Simulation summary

Cd1 O3 Zn2 (space group #8), uniaxial strain ∥ [100]: +3% by PBEsol -> energy relative to the unstrained cell 3.223 meV/atom, uniaxial stress, positive in tension 2.787 GPa
Ag2 In4 Sn1 (space group #107), (100) plane strained biaxially by +1.6% by SevenNet-0 (machine-learned potential) -> energy relative to the unstrained cell 0.322 meV/atom, mean in-plane stress, positive in tension 0.156 GPa